r2SCAN+rVV10 predicts that the reaction acetone → acetone* (bound by its C and its O) on amorphous HfO2 with 6.7 OH per 100 Å² of surface (1.19 nm² surface unit cell) (remark: one patch of a glass that a learned potential made) has a C–O bond length of the newly formed bond in the product of 1.56 Å and an O–Hf bond length of the newly formed bond in the product of 2.05 Å.
transition-state theory on HSE06-D3(BJ)//r2SCAN+rVV10 gives the reaction O-H* + Mo(NMe2)4 → O-Mo(NMe2)3* + HNMe2 (Mo(NMe2)4 = tetrakis(dimethylamido)molybdenum) on amorphous WO3 slab with a surface OH density of 4.1 per nm², modeling the native oxide on tungsten (1.46 nm² slab cell, gas phase at 10 Pa) (remark: r2SCAN+rVV10 missed its lab check on sticking probabilities; a lower path may exist; its electronic state is in doubt; one patch of a glass that a learned potential made) a log10(k_rev/s⁻¹) at 250 °C of 6.0 and a base-10 logarithm of the reactive sticking coefficient, 250 °C of 0.0.